DFT results

At the r2SCAN meta-GGA level, YIrPdGe2 (I-4m2) shows an interband ε2 (3 eV) of 8.6 and an interband ε2 (5 eV) of 8.5.
According to r2SCAN meta-GGA, Sr<sub>2</sub>Pd<sub>4</sub>GaGe<sub>3</sub> (P-4m2) has an interband ε2 (3 eV) of 4.3 and an interband ε2 (5 eV) of 6.2.
According to r2SCAN meta-GGA, Ca<sub>6</sub>AuGa<sub>5</sub> (Cmmm) has an interband ε2 (0.5 eV) of 74, an interband ε2 (0.75 eV) of 29, an interband ε2 (1 eV) of 20, an interband ε2 (1.25 eV) of 16, an interband ε2 (1.5 eV) of 14 and an interband ε2 (2 eV) of 10.
According to r2SCAN meta-GGA, Y<sub>5</sub>ZnS<sub>4</sub> (I4/m) has an interband ε2 (0.5 eV) of 31, an interband ε2 (0.75 eV) of 31, an interband ε2 (1 eV) of 27, an interband ε2 (1.25 eV) of 23, an interband ε2 (1.5 eV) of 20 and an interband ε2 (2 eV) of 9.8.
At the r2SCAN meta-GGA level, Ca<sub>2</sub>Cu<sub>3</sub>P<sub>4</sub> (Ibam) shows an interband ε2 (0.5 eV) of 16, an interband ε2 (0.75 eV) of 5.7, an interband ε2 (1 eV) of 3.5, an interband ε2 (1.25 eV) of 4.7, an interband ε2 (1.5 eV) of 7.3 and an interband ε2 (2 eV) of 10.
According to r2SCAN meta-GGA, Ba2AuGa4Al3 (P-4m2) has an interband ε2 (0.5 eV) of 57, an interband ε2 (0.75 eV) of 38, an interband ε2 (1 eV) of 27, an interband ε2 (1.25 eV) of 20, an interband ε2 (1.5 eV) of 21 and an interband ε2 (2 eV) of 23.
At the r2SCAN meta-GGA level, Sr<sub>2</sub>AlSn (P2<sub>1</sub>/m) shows an interband ε2 (3 eV) of 11 and an interband ε2 (5 eV) of 5.7.
At the r2SCAN meta-GGA level, Mg<sub>5</sub>InGa (P4/mmm) shows an interband ε2 (0.5 eV) of 98, an interband ε2 (0.75 eV) of 51, an interband ε2 (1 eV) of 25, an interband ε2 (1.25 eV) of 27, an interband ε2 (1.5 eV) of 37 and an interband ε2 (2 eV) of 21.
According to r2SCAN meta-GGA, Ti<sub>3</sub>TaC<sub>4</sub> (Cmmm) has an interband ε2 (0.5 eV) of 8.2, an interband ε2 (0.75 eV) of 6.7, an interband ε2 (1 eV) of 7.1, an interband ε2 (1.25 eV) of 7.5, an interband ε2 (1.5 eV) of 7.9 and an interband ε2 (2 eV) of 12.
At the r²SCAN+rVV10 level, Ni<sub>2</sub>AsSe<sub>2</sub> (P6<sub>3</sub>/mmc) shows an interband ε2 (3 eV) of 9.9 and an interband ε2 (5 eV) of 7.6.
At the r2SCAN meta-GGA level, Sc<sub>5</sub>As<sub>4</sub>Te (Immm) shows an interband ε2 (3 eV) of 12 and an interband ε2 (5 eV) of 8.3.
At the r2SCAN meta-GGA level, La<sub>3</sub>In<sub>4</sub>Ge (I4/mcm) shows an interband ε2 (3 eV) of 10 and an interband ε2 (5 eV) of 9.3.
At the r2SCAN meta-GGA level, Hf<sub>3</sub>Re<sub>2</sub>Tl (P4/mmm) shows an interband ε2 (3 eV) of 26 and an interband ε2 (5 eV) of 14.
At the r2SCAN meta-GGA level, Cu<sub>2</sub>AuGeS<sub>4</sub> (I-42m) shows an interband ε2 (0.5 eV) of 18, an interband ε2 (0.75 eV) of 7.6, an interband ε2 (1 eV) of 4.4, an interband ε2 (1.25 eV) of 2.3, an interband ε2 (1.5 eV) of 1.2 and an interband ε2 (2 eV) of 1.4.
According to r2SCAN meta-GGA, Ti2O (Pnnm) has an interband ε2 (0.5 eV) of 33, an interband ε2 (0.75 eV) of 33, an interband ε2 (1 eV) of 29, an interband ε2 (1.25 eV) of 27, an interband ε2 (1.5 eV) of 24 and an interband ε2 (2 eV) of 22.
At the r2SCAN meta-GGA level, Sc4Pb2N (I4/mmm) shows an interband ε2 (0.5 eV) of 21, an interband ε2 (0.75 eV) of 22, an interband ε2 (1 eV) of 16, an interband ε2 (1.25 eV) of 17, an interband ε2 (1.5 eV) of 18 and an interband ε2 (2 eV) of 20.